Computed values

Task: estimate the r2SCAN on HSE06 geometries result for a complex of a boron substitutional on gallium and a calcium substitutional on gallium (B_{Ga}–Ca_{Ga}) in GaN (charge 0, spin 1/2, about Cs symmetry, nucleus: Ga with 4 N at 1.92 to 2.02 Å, 5.25 Å from the atom with the most spin, mean of 2 alike) (remark: the isotropic part lacks core polarization; in a test radical the isotropic part was over 25% off the all-electron value).
Answer: Fermi contact term for ⁶⁹Ga -10.7 MHz and ⁶⁹Ga anisotropic hyperfine parameter b (A∥ = a + 2b) 0.77 MHz

Task: estimate the DD-PBE0 on HSE06 geometries result for Br on O's site in β-Ga2O3 [C2/m] (charge +2, spin 1/2, on the O site with 3 Ga at a mean 1.91 Å, about C1 symmetry, nucleus: Ga with 6 O at 1.90 to 2.08 Å, 2.08 Å from the atom with the most spin) (remark: this charge is never the stable one; the isotropic part lacks core polarization).
Answer: Fermi contact term for ⁶⁹Ga -31.9 MHz and ⁶⁹Ga anisotropic hyperfine parameter b (A∥ = a + 2b) -0.66 MHz